{"formula": "amorphous phase of InGaZnO4 (3 K/ps quench)", "case": "O atom (neighbours Ga at 1.80 Å (which has 3 O), Ga at 1.83 Å (4 O), Zn at 2.01 Å (4 O); 2.52 Å from the defect) at an O vacancy (charge +1; the missing O was bonded to 3 Ga; nearest metals Ga at 1.9 Å, Ga at 1.9 Å, Ga at 2.2 Å, Ga at 2.9 Å and Zn at 3.4 Å)", "xc": "r2SCAN meta-GGA", "remark": "a learned potential made the glass; this form is never the stable one in HSE06", "net s spin on the atom (in its PAW sphere) [electrons]": 0.005, "net p spin on the atom (in its PAW sphere) [electrons]": 0.064}